When the Cd₂ClP(112̄0) surface (space group R3m) (10.8-Å-thick slab) is calculated with HSE06+D3(BJ), the CBM depth below vacuum is 3.7 eV.